KNa2BN2 in I4/mmm; DFT-r2SCAN; volume: 15.1 Å³/atom